First-principles data

When P-containing Si(001) at −3.2% strain in equilibrium with a reservoir of Sb at Δμ = −0.55 eV is calculated with VASP (PBE), the surface free energy γs is 0.963 J m-2, the clearing potential Δμ_clear is -0.803 eV and the distance from a phase boundary is 0.25 eV.